First-principles data

1. Au7Ag (Fm-3m): DFT-HSE06 electronic density of states near the Fermi level (within about 0.2 eV) 0.267 states/eV per atom